Simulation summary

Crystal; Symmetry; Case; Functional; Remark; Result
ordered Hf0.5Zr0.5O2; Pc; Mg_Hf–V_O pair, polar orthorhombic phase, Hf and Zr in alternate (001) planes, charge +1, spin 1/2, on the O site with 2 Hf and 1 Zr at a mean 2.11 Å, about C1 symmetry, nucleus: Hf with 7 O at 2.03 to 2.28 Å, 3.16 Å from the atom with the most spin; r²SCAN on HSE06 geometries; this charge is never the stable one; atomic spin population (Voronoi partitioning) -0.004 electrons
Si self-diffusion along the Σ11 (113)[1-10] symmetric tilt grain boundary in diamond-cubic Si; -; Q = 0; DD-PBE0; not checked against measurements; self-interstitial formation energy in Si 2.34 eV
initially bare diamond(100), with symmetric dimers (2×1), after adsorbing 11.9 HF per nm²; -; removal of one surface atom as CF(g), 1.01 nm² cell; RPBE//r²SCAN+rVV10; "not checked against measurements; an upper bound; r2SCAN+rVV10's magnetism here may be an artefact"; ΔE_rem (minimum over sites found, any ligands supplied by the surface) 8.11 eV
amorphous Ga-Zn oxide (Ga:Zn = 2:1); -; "Ga atom (bonded to 4 O; 2.77 Å from the defect) at interstitial H (charge +1; as a hydroxyl; nearest metals Ga at 2.4 Å, Zn at 2.5 Å, Zn at 2.6 Å, Ga at 2.8 Å and Ga at 3.1 Å)"; HSE06 on r²SCAN geometries; "such values missed their lab check; a learned potential made the glass"; ⁷¹Ga quadrupolar coupling constant C_Q 18.6 MHz
amorphous Hf2Si2O5N2; -; reaction Si-O + H2 → Si-H + H-O of one molecule with one Si-O bond, at one 1.66 Å bond picked as typical, with the attacked Si bonded to 2 O and 2 N, and the leaving O to 1 Si and 2 Hf at angles of 92° and 97° to the bond; r²SCAN+rVV10; a learned potential made the glass; ΔZPE of the pre-reaction complex (vs. free molecule + bare glass) 0.17 eV
amorphous indium gallium zinc oxide with an atomic ratio of In:Ga:Zn = 2:1:1; -; "In atom (bonded to 6 O; 3.60 Å from the defect) at an O vacancy (charge 0; the missing O was bonded to 1 In and 2 Ga; nearest metals Ga at 1.1 Å, Ga at 1.7 Å, In at 2.6 Å, In at 3.0 Å and Zn at 3.3 Å)"; DFT-r2SCAN; "not checked against measurements; a learned potential made the glass; with the core hole its sign may differ"; "initial-state In 1s core-level shift (CLS) from the mean In binding energy in the defect-free film -0.15 eV; In 1s binding energy shift without final-state effects, relative to the same atom in the absence of the defect -0.16 eV"
single Ir adatom at a B-type step on Ir(111) with Co in every other edge site; -; -; transition-state theory on RPBE with PBEsol's prefactor; "the same calculation in r2SCAN+rVV10 missed its lab check on barriers; the adatom is metastable, as it's lower once it enters or rearranges the surface; the added element's arrangement is assumed; the prefactor is assumed, and may be tenfold off"; "single-path rate of adatom descent at the step via atomic exchange at 25 °C 1.4e+08 s⁻¹; single-path rate of adatom descent at the step via atomic exchange at 100 °C 1e+09 s⁻¹; single-path rate of adatom descent at the step via atomic exchange at 250 °C 9.6e+09 s⁻¹; single-path rate of adatom descent at the step via atomic exchange at 400 °C 3.4e+10 s⁻¹"
a-GaZnO (Ga:Zn = 1:5); -; O atom (bonded to 4 Zn at 1.86 to 2.06 Å), non-defective cell, melt-quench realization 4; LAK on r²SCAN geometries; "such values missed their lab check; a learned potential made the glass"; ¹⁷O NMR quadrupolar coupling parameter C_Q 1.99 MHz
platinum dialuminide; Fm-3m; Be_Pt, Δμi ≤ 0 and vacancy E_f ≥ 0 as the only bounds on the rich limits, no limits from other compounds; PBEsol on r²SCAN geometries; not checked against measurements; "defect formation energy of dissolved Be, Pt-rich chemical potentials, bulk Be reference 2.71 eV; defect formation energy of dissolved Be, Al-rich chemical potentials, bulk Be reference 0.11 eV"
monoclinic ZrO2; P21/c; N on O's site next to Nb on Zr's site, charge -1, spin 1/2, on the O site with 4 Zr at a mean 2.21 Å, about C1 symmetry, nucleus: Zr with 7 O at 2.05 to 2.28 Å, 3.43 Å from the atom with the most spin; DFT-HSE06; "hardly checked against measurements for such a metal; the isotropic part lacks core polarization"; ⁹¹Zr anisotropic hyperfine coupling constant b (A∥ = a + 2b) 0.52 MHz
Mo(110) (clean surface); -; "Cl atom (bonded to 3 Mo of the surface; one of 2 alike) of reacted TaCl5 (split into Cl3Ta (on Mo) and 2 × Cl (on Mo)), adsorbed at a surface density of 0.89 × 10¹⁴ per cm²"; RPBE ΔSCF on r²SCAN+rVV10 geometries; "not checked against measurements; other products may be lower"; ΔEB(Cl 2p3/2) + Φ(adsorbate-free surface), relative to the average over 5 Cl bonded to Ta in gaseous TaCl5 -1.95 eV
the reaction Ni(Cp)* + H* → Ni* + CpH* on Al-terminated Ni2Al3(10-11); -; -; rev-vdW-DF2; "this method missed its lab check; the saddle is only one stage's, and another may be higher; DFT didn't follow the whole path"; barrier height from the separately adsorbed reactants 2.28 eV